Computed values

At the QSGW level, trigonal SrGe$_{2}$S$_{3}$ (space group P-3m1, trigonal) shows a calculated band gap of 1.45 eV. According to HISS, orthorhombic In$_{2}$Ga$_{4}$AlP$_{7}$ (space group Imm2, orthorhombic) (-1% [100] uniaxial strain) has a calculated band gap of 2.40 eV. At the HSE06 level, trigonal RhPtNiAl$_{3}$ (space group P3m1, trigonal) ((0001) plane strained biaxially by -4.5%) shows a calculated band gap of 0.00 eV. At the HSE06 level, rhombohedral ordered Cd$_{0.8}$Hg$_{0.2}$Se (space group R3m, rhombohedral) (under an applied pressure of 2 GPa) shows a calculated band gap of 1.02 eV.